Relaxed structures from a DFT study of the reaction Cr(CO)6 → Cr(CO)5* + CO (neutral ligand's displacement) on β-Si3N4(0001) with 6.0 NH2 and 6.0 NH per nm²

They can include metastable forms and reference structures, such as a clean host or a free molecule. Learned potentials proposed many of the starting structures, and made any amorphous part.

A slab (C5CrH45N69O5Si45), relaxed in r2SCAN+rVV10 with the first 60 atoms held:
170
Lattice="13.1581 0 0 -6.5791 11.3953 0 0 0 27.5" pbc="T T F"
H 10.907 0.976 6
H 6.859 1.361 6
H 1.971 1.461 6
H 4.328 4.775 6
H 0.28 5.159 6
H 8.55 5.26 6
H -2.251 8.573 6
H 6.859 8.958 6
H 1.971 9.058 6
H 4.546 1.866 6.36
H -0.657 2.727 6.36
H 9.268 3.005 6.359
H -2.033 5.664 6.36
H 5.922 6.525 6.36
H 2.69 6.803 6.359
H 4.546 9.463 6.36
H -0.657 10.323 6.36
H -3.89 10.602 6.359
N 8.772 0 7.197
Si 10.487 0.212 7.197
Si 7.731 1.378 7.197
Si 1.52 2.207 7.197
N -0.203 2.392 7.197
N 4.609 2.426 7.197
N 8.752 2.779 7.197
N 2.193 3.798 7.197
Si 3.908 4.011 7.197
Si 1.152 5.177 7.197
Si 8.099 6.006 7.197
N -1.97 6.225 7.197
N 6.376 6.19 7.197
N 2.173 6.577 7.197
N -4.386 7.597 7.197
Si -2.672 7.809 7.197
Si 7.731 8.975 7.197
Si 1.52 9.804 7.197
N -0.203 9.989 7.197
N 4.609 10.023 7.197
N -4.406 10.375 7.197
N 4.386 0 8.649
N 10.985 1.02 8.649
N 1.97 1.372 8.649
N 6.782 1.406 8.649
Si 5.059 1.591 8.649
Si -1.152 2.42 8.649
Si 9.251 3.586 8.649
N -2.193 3.798 8.649
N 4.406 4.818 8.649
N 0.203 5.205 8.649
N 8.549 5.171 8.649
Si -1.52 5.39 8.649
Si 5.427 6.218 8.649
Si 2.672 7.384 8.649
N 4.386 7.597 8.649
N -2.173 8.617 8.649
N 1.97 8.969 8.649
N 6.782 9.003 8.649
Si 5.059 9.188 8.649
Si -1.152 10.017 8.649
Si -3.908 11.183 8.649
N 8.77 0 10.128
Si 10.49 0.206 10.103
Si 7.737 1.392 10.102
Si 1.505 2.206 10.103
N -0.219 2.39 10.095
N 4.617 2.41 10.095
N 8.759 2.793 10.094
N 2.192 3.798 10.128
Si 3.912 3.996 10.101
Si 1.157 5.187 10.101
Si 8.087 6.007 10.102
N -1.962 6.212 10.094
N 6.362 6.19 10.094
N 2.178 6.591 10.092
N -4.383 7.597 10.128
Si -2.662 7.798 10.103
Si 7.74 8.985 10.102
Si 1.507 9.806 10.099
N -0.218 9.985 10.101
N 4.611 10.01 10.1
N -4.397 10.388 10.096
Si 2.67 7.397 11.548
N 10.972 1.015 11.553
N 1.957 1.375 11.555
N 6.797 1.42 11.557
Si 5.077 1.586 11.558
Si -1.166 2.408 11.556
Si 9.247 3.602 11.556
N -2.193 3.801 11.647
N 4.408 4.799 11.553
N 0.212 5.22 11.553
N 8.529 5.174 11.554
Si -1.507 5.387 11.556
Si 5.416 6.2 11.552
N 4.388 7.592 11.649
N -2.164 8.597 11.56
N 1.962 8.979 11.557
N 6.798 9.002 11.557
Si 5.079 9.18 11.553
Si -1.156 9.999 11.57
Si -3.908 11.198 11.557
N -2.186 11.39 11.658
N -0.155 2.415 12.933
N 4.557 2.452 12.935
N 8.753 2.734 12.94
N 6.42 6.205 12.935
N -2.019 6.251 12.938
N 2.185 6.504 12.928
N 4.579 10.065 12.929
N -4.411 10.328 12.938
Si 10.492 0.24 13.033
Si 7.721 1.376 13.025
Si 1.539 2.204 13.021
Si 3.893 4.023 13.017
Si 1.134 5.149 13.017
Si 8.116 5.998 13.022
Si -2.688 7.822 13.022
Si 7.735 8.958 13.017
Si 1.551 9.84 13.009
N -0.144 10.008 12.965
N 8.785 0.017 13.181
N 2.19 3.796 13.175
N 8.765 7.587 13.17
H 4.132 1.821 13.615
H 9.501 2.708 13.631
H -0.497 3.083 13.623
H -2.427 5.616 13.623
H 2.966 6.399 13.58
H -3.654 10.274 13.621
H -0.475 10.708 13.633
H 6.029 6.809 13.652
H 4.88 9.608 13.781
H 1.645 7.949 14.241
H 3.043 8.704 14.265
N 10.952 1.1 14.44
N 6.701 1.3 14.409
N 2.11 1.388 14.428
N 4.323 4.936 14.421
N 0.139 5.091 14.422
N 8.672 5.182 14.434
N -2.272 8.744 14.41
N 2.05 8.872 14.414
H 6.004 2.026 14.491
N 6.754 8.954 14.452
H 1.834 0.431 14.586
H 11.914 1.354 14.595
H 8.358 4.24 14.611
H 5.305 5.07 14.613
H -0.537 5.829 14.556
H -1.306 8.989 14.552
H 6.487 9.853 14.831
H 7.128 8.399 15.21
H 10.439 0.942 15.293
H 7.182 1.16 15.285
H 2.095 1.929 15.281
H 3.819 4.687 15.262
H 0.632 4.887 15.28
H 8.701 5.732 15.281
H -2.709 8.478 15.28
Cr 2.06 9.066 16.626
C 2.158 7.179 16.731
C 3.938 9.169 16.736
C 2.051 10.938 16.657
O 8.674 0.686 16.809
C 0.181 9.03 16.824
O 2.239 6.042 16.886
O 5.062 9.265 16.957
O -0.929 9.025 17.118
C 2.091 9.099 18.456
O 2.107 9.117 19.609

A slab (C5CrH45N69O5Si45), relaxed in r2SCAN+rVV10 with the first 60 atoms held:
170
Lattice="13.1581 0 0 -6.5791 11.3953 0 0 0 27.5" pbc="T T F"
H 10.907 0.976 6
H 6.859 1.361 6
H 1.971 1.461 6
H 4.328 4.775 6
H 0.28 5.159 6
H 8.55 5.26 6
H -2.251 8.573 6
H 6.859 8.958 6
H 1.971 9.058 6
H 4.546 1.866 6.36
H -0.657 2.727 6.36
H 9.269 3.005 6.359
H -2.033 5.664 6.36
H 5.922 6.525 6.36
H 2.689 6.803 6.359
H 4.546 9.463 6.36
H -0.657 10.323 6.36
H -3.89 10.602 6.359
N 8.772 0 7.197
Si 10.487 0.212 7.197
Si 7.731 1.379 7.197
Si 1.52 2.207 7.197
N -0.203 2.392 7.197
N 4.609 2.426 7.197
N 8.752 2.779 7.197
N 2.193 3.798 7.197
Si 3.908 4.011 7.197
Si 1.152 5.177 7.197
Si 8.099 6.006 7.197
N -1.97 6.225 7.197
N 6.376 6.191 7.197
N 2.173 6.577 7.197
N -4.386 7.597 7.197
Si -2.672 7.809 7.197
Si 7.731 8.975 7.197
Si 1.52 9.804 7.197
N -0.203 9.989 7.197
N 4.609 10.023 7.197
N -4.406 10.375 7.197
N 4.386 0 8.649
N 10.985 1.02 8.649
N 1.97 1.372 8.649
N 6.783 1.406 8.649
Si 5.059 1.591 8.649
Si -1.152 2.42 8.649
Si 9.251 3.586 8.649
N -2.193 3.799 8.649
N 4.406 4.818 8.649
N 0.203 5.205 8.649
N 8.549 5.171 8.649
Si -1.52 5.389 8.649
Si 5.427 6.218 8.649
Si 2.672 7.384 8.649
N 4.386 7.597 8.649
N -2.173 8.617 8.649
N 1.97 8.969 8.649
N 6.782 9.003 8.649
Si 5.059 9.188 8.649
Si -1.152 10.017 8.649
Si -3.908 11.183 8.649
Si 10.49 0.205 10.102
Si 7.739 1.392 10.102
Si 1.506 2.208 10.101
N -0.218 2.39 10.092
N 4.62 2.411 10.096
N 8.76 2.793 10.093
N 2.193 3.799 10.127
Si 3.914 3.996 10.101
Si 1.159 5.189 10.1
Si 8.087 6.006 10.101
N -1.96 6.212 10.094
N 6.362 6.19 10.094
N 2.179 6.593 10.095
N -4.384 7.596 10.128
Si -2.663 7.797 10.102
Si 7.74 8.984 10.102
Si 1.505 9.805 10.101
N -0.22 9.985 10.099
N 4.611 10.008 10.1
N -4.398 10.388 10.095
N 2.191 11.394 10.128
N 10.975 1.012 11.551
N 1.958 1.377 11.552
N 6.802 1.42 11.559
Si 5.082 1.586 11.559
Si -1.163 2.407 11.554
Si 9.252 3.604 11.553
N -2.188 3.801 11.643
N 4.41 4.798 11.554
N 0.218 5.223 11.553
N 8.529 5.174 11.555
Si -1.502 5.387 11.555
Si 5.416 6.201 11.551
Si 2.668 7.4 11.554
N 4.386 7.591 11.646
N -2.169 8.597 11.559
N 1.951 8.977 11.565
N 6.797 9.002 11.559
Si 5.076 9.178 11.553
Si -1.165 10.002 11.562
Si -3.909 11.2 11.555
N 4.389 -0.001 11.651
N -0.148 2.42 12.928
N 4.576 2.452 12.941
N 8.763 2.733 12.935
N -2.019 6.25 12.936
N 6.42 6.21 12.935
N 2.186 6.514 12.943
N 4.575 10.059 12.928
N -4.409 10.327 12.937
Si 10.491 0.236 13.03
Si 7.731 1.378 13.025
Si 1.545 2.206 13.019
Si 3.905 4.019 13.019
Si 1.143 5.148 13.016
Si 8.115 5.998 13.023
Si -2.688 7.819 13.022
Si 7.734 8.96 13.017
Si 1.527 9.84 13.014
N -0.163 10.021 12.955
N 8.784 0.01 13.183
N 2.201 3.796 13.172
N 8.764 7.588 13.176
H 4.165 1.821 13.629
H 9.512 2.703 13.624
H -0.485 3.098 13.611
H -2.424 5.615 13.623
H 2.975 6.399 13.583
H -3.651 10.275 13.619
H -0.503 10.71 13.627
H 6.029 6.813 13.652
H 4.855 9.587 13.779
H 1.702 7.931 14.23
N 10.962 1.11 14.423
N 6.745 1.307 14.428
N 2.115 1.388 14.424
N 4.328 4.935 14.424
N 0.139 5.064 14.409
N 8.671 5.178 14.431
N -2.266 8.734 14.415
H 11.926 1.378 14.541
N 1.941 8.901 14.461
H 2.958 8.885 14.509
N 6.753 8.967 14.462
H 1.849 0.429 14.582
H 6.062 2.033 14.586
H 8.367 4.232 14.603
H 5.308 5.088 14.611
H -0.545 5.788 14.561
H -1.292 8.957 14.555
H 6.5 9.883 14.814
H 7.165 8.44 15.221
H 10.494 0.926 15.296
H 7.224 1.054 15.28
H 2.115 1.924 15.279
H 3.84 4.668 15.267
H 0.605 4.823 15.272
H 8.712 5.72 15.281
H -2.704 8.452 15.28
C -0.157 10.182 16.48
Cr 1.398 9.121 16.615
O -1.125 10.791 16.593
C 0.226 7.644 16.657
O -0.543 6.809 16.847
C 2.394 10.7 16.82
C 2.887 8.002 16.959
O 9.504 0.294 17.078
O 3.765 7.315 17.231
C 1.145 9.197 18.424
O 0.988 9.245 19.565
